Simulation summary

Task: estimate the DFT (r2SCAN) result for a Zn atom (with a share of the trapped electrons; neighbours O at 1.99, 2.03 and 2.07 Å; nearest metal Ga at 2.49 Å; 1.48 Å from the defect) at an O vacancy with one H 3.6 Å away (charge -1; as H on metal; the missing O was bonded to 3 In and 1 Ga; the metals nearest to the vacant site are Zn at 1.5 Å, Ga at 1.6 Å, In at 2.5 Å, Zn at 2.8 Å and Zn at 3.5 Å) in amorphous mixed oxide of indium, gallium and zinc in the atomic proportions 3:1:2 (remark: such values missed their lab check; a learned potential made the glass; it may ionize in a larger cell; metals trap two of the electrons, and in HSE06 such forms are almost never as stable as charge +1).
Answer: ⁶⁷Zn quadrupolar coupling constant C_Q -12.3 MHz and quadrupolar asymmetry parameter ηQ 0.35